Q: What does HSE06 give for the orthorhombic ordered GaAs₀.₅Sb₀.₅ (110) surface (space group Pmn2₁) (8.1-Å-thick slab)?
A: The calculated smallest direct gap is 1.253 eV.
When bulk GaAs0.5Sb0.5 (alloy, F-43m) is measured, the band gap is 0.81 eV.

Q: What does HSE12s+SOC give for the monoclinic RbSbO₂ (001) surface (space group C2/c) (7.0-Å-thick slab)?
A: The calculated smallest direct gap is 3.495 eV.

Task: estimate the HSE06 result for the orthorhombic ZnHg₂S₃ (100) surface (space group Cmc2₁) (12.1-Å-thick slab).
Answer: calculated smallest direct gap 1.951 eV

Task: estimate the HSE12 result for orthorhombic CdSr₂Sb₂ (space group Cmc2₁).
Answer: calculated smallest direct gap 1.450 eV

Q: What does HSE06 give for monoclinic ordered CdS₀.₂Te₀.₈ (space group Cm)?
A: The calculated smallest direct gap is 1.388 eV.

Task: estimate the optB88-vdW result for the monoclinic CuScSrTe₃ (010) surface (space group P2₁/m) (6.3-Å-thick slab).
Answer: calculated smallest direct gap 0.544 eV

Q: What does r2SCAN give for the (100) surface of AlNbO4 (space group I41md) (9.7 Å film)?
A: The calculated smallest direct gap is 2.245 eV.

Q: What does HSE12+SOC give for the tetragonal Hg₂CuBS₄ (100) surface (space group I4̄) (10.9-Å-thick slab)?
A: The calculated smallest direct gap is 1.843 eV.

Task: estimate the r²SCAN+D3(BJ) result for trigonal CdPb₂I₆ (space group P3̄1m).
Answer: calculated smallest direct gap 2.956 eV

Q: What does HSE06 give for the tetragonal La₂NBi (100) surface (space group P4/nmm) (9.5-Å-thick slab)?
A: The calculated smallest direct gap is 0.879 eV.

Task: estimate the HSE12 result for a freestanding sheet of rhombohedral InGeTe (space group R3̄m) (1-layer).
Answer: calculated smallest direct gap 1.027 eV

Task: estimate the MVS result for the (100) surface of Rb2K2OBr2 (space group I4/mmm) (10.3 Å film).
Answer: calculated smallest direct gap 1.865 eV